- an O vacancy near the interface of amorphous HfO2 on amorphous In2O3, 5.4 Å into the amorphous HfO2 from interface 1, at a site bonded to 2 Hf, Fermi level at the VBM of amorphous In2O3, against O2 molecules: HISS (remark: one site in one model; not checked against measurements) formation energy of the defect with charge q = +1 2.80 eV, formation energy of the defect with charge q = 0 6.28 eV